Computed values

crystal, symmetry, method, remark, highest zone-center phonon frequency [cm-1]
alpha-stannous sulfide, "Pnma, no. 62", r2SCAN meta-GGA, without LO-TO splitting, 295